acetic acid adsorbed on α-cristobalite SiO2(101) with 4.9 Si-CH3 per nm², coverage 0.61 per nm², intact; r2SCAN+rVV10; deformation energy of the surface 0.03 eV; deformation energy of the adsorbate 0.01 eV; interaction energy of the deformed adsorbate and surface -0.54 eV; nonlocal dispersion term of the adsorption energy -0.19 eV
anatase TiO2 with 1 La for Ti and 1 interstitial Li in 8 formula units, lowest arrangement found, stress-free, space group P1, the ideal anatase cell's axes a ≤ b; PBEsol (remark: not checked against measurements; includes local shifts around the defects); mean polar displacement of Ti along a 0.031 Å; mean polar displacement of Ti along b 0.029 Å; mean polar displacement of Ti along c 0.065 Å
amorphous In-Ga-Zn oxide (In:Ga:Zn = 1:2:1), Ga atom (neighbours O at 1.88, 1.91 and 1.96 Å; nearest metal Zn at 2.94 Å; 1.93 Å from the defect) with the most spin in its sphere at an O vacancy (charge +1; the missing O was bonded to 1 In, 1 Ga and 1 Zn; nearest metals Ga at 1.9 Å, Zn at 2.0 Å, In at 2.9 Å, Ga at 3.1 Å and Ga at 3.2 Å); LAK on r2SCAN geometries (remark: not checked against measurements; a learned potential made the glass; the isotropic part lacks core polarization; this form is never the stable one in HSE06); isotropic ⁶⁹Ga hyperfine coupling 2359 MHz; principal ⁶⁹Ga hyperfine value (smallest in size) 2288 MHz; principal ⁶⁹Ga hyperfine value (middle in size) 2288 MHz; principal ⁶⁹Ga hyperfine value (largest in size) 2501 MHz
clean Si(001)-(2×1) surface, reaction SiH2Cl2(g) → SiHCl2* + H* (dissociative adsorption; SiHCl2 goes to the C atom and H to the Si atom) at the two atoms of one dimer (bare Si and bare C), 2.36 nm² cell; rev-vdW-DF2//r2SCAN+rVV10 (remark: r2SCAN+rVV10 missed its lab check on barriers); activation barrier (from the adsorbed state) 0.30 eV; transition-state energy (relative to the separated reactants) -0.22 eV; reverse barrier 2.21 eV; overall barrier (largest rise from any state to a later one) 0.30 eV
CF2C(O)CHC(CF3)O adsorbed on Al-terminated θ-CuAl2(001); rev-vdW-DF2 (remark: this method missed its lab check); formation energy (against H2O(g), CH4(g), HF(g) and H2(g)) 6.24 eV
beta-Si3N4, C interstitial defect, charge -1, spin 1/2, about Cs symmetry, nucleus: N with 3 Si at 1.69 to 1.78 Å, 2.48 Å from the atom with the most spin, mean of 2 alike; r2SCAN on HSE06 geometries; quadrupole coupling eQVzz/h of ¹⁴N -2.12 MHz; net spin on the atom (in its Voronoi cell) 0.036 electrons
amorphous HfO2 between TiN(001) electrodes, Hf atom (bonded to 7 O at 2.05 to 2.81 Å and 1 N at 2.82 Å; bonded to the added O; 2.8 Å into the amorphous HfO2 from the electrode's outer plane) at interstitial O (1.7 Å into the amorphous HfO2 from the electrode's outer plane) in a stack; r2SCAN ΔSCF (remark: atoms' shifts narrowly missed their lab check; one small model of the interface; the stack has a lower, rebuilt form; includes a wider rearrangement of the stack; atoms move off their sites; without the defect, a final state screened by an electron from the metal, up to 1 eV under the poorly screened one; a final state screened by an electron from the metal, up to 1 eV under the poorly screened one; the frozen core made Hf's shifts 21% too large in test molecules); core-level Hf 4f binding-energy shift (relative to the same atom without the defect) 1.04 eV
gas-phase ion-pair dissociation e⁻ + YOCl → YO⁺ + Cl⁻ + e⁻; PBE0-D3(BJ)//ωB97X-D3(BJ) (remark: not checked against measurements); thermochemical threshold energy at 0 K 7.25 eV
gaseous AsCl2(NHtBu), name: (tert-butylamino)dichloroarsine; binary-encounter-Bethe (BEB) theory on Hartree-Fock orbitals with an ωB97M-V threshold (remark: not checked against measurements); electron-impact ionization rate coefficient (Maxwellian electrons, kT = 2 eV) 4.1e-16 m³/s; electron-impact ionization rate coefficient (Maxwellian electrons, kT = 3 eV) 3.7e-15 m³/s; electron-impact ionization rate coefficient (Maxwellian electrons, kT = 5 eV) 2.6e-14 m³/s; electron-impact ionization rate coefficient (Maxwellian electrons, kT = 10 eV) 1.4e-13 m³/s
gas-phase ligand exchange Pt(CH3)3Cp + AlH3 → PtH(CH3)2Cp + AlH2(CH3); transition-state theory with Eckart tunneling on PBE0-D3(BJ)//ωB97X-D3(BJ) (remark: not checked against measurements); log10 of the rate constant in cm³ molecule⁻¹ s⁻¹ (100 °C, high-pressure limit) -19.4; log10 of the rate constant in cm³ molecule⁻¹ s⁻¹ (200 °C, high-pressure limit) -18.4; log10 of the rate constant in cm³ molecule⁻¹ s⁻¹ (300 °C, high-pressure limit) -17.8; log10 of the rate constant in cm³ molecule⁻¹ s⁻¹ (400 °C, high-pressure limit) -17.2
reaction HF + GeF2(GeH3)2 → GeF3(GeH3) + GeH4 in aqueous solution, undissociated molecules at 1 mol/L in pure water, no explicit solvent; PBE0-D3(BJ)/SMD//B3LYP-D4 (remark: checked against only a few measurements; the continuum hydrates HF too weakly); Gibbs energy of reaction at 25 °C -29.9 kJ/mol
gas-phase dissociative electron attachment e⁻ + Hguan → (CH3)2NC(NH)NCH(CH3)2 + iPr⁻, parent molecule: N,N'-diisopropyl-N'',N''-dimethylguanidine; PBE0-D3(BJ)//ωB97X-D3(BJ) (remark: not checked against measurements); thermochemical threshold energy at 0 K 3.54 eV
the gas-phase ion-pair formation e⁻ + WOCl4(OH2) → WOCl3(OH2)⁺ + Cl⁻ + e⁻; ωB97M-V//ωB97X-D3(BJ) (remark: not checked against measurements); thermochemical threshold energy at 0 K 6.98 eV
gas-phase reaction Al(iPr-amd)(CH3)2 → Al(iPr-amd)(CH3) + CH3, iPr-amd: N,N'-diisopropylacetamidinate; RPBE//PBE0-D3(BJ) (remark: not checked against measurements); reaction enthalpy at 298 K 312.7 kJ/mol
LaNi4Si (space group Cmmm), r2SCAN structure, axes c < a < b; HSE06; mean Fermi velocity 4.89 ×10⁵ m/s
amorphous MoO3, OH coverage 4.1 nm⁻² (native MoOx model), reaction [C4H9S]* + MoCl5 → Cl* + [C4H9S]MoCl4 at a full inhibitor layer of butanethiol (bound by BuSH + OH* → C4H9S* + H2O; 4.1 per nm²), 1.46 nm² cell; r2SCAN+rVV10 (remark: not checked against measurements; one patch of a glass that a learned potential made); reaction energy (from the separated reactants to the separated products) -0.23 eV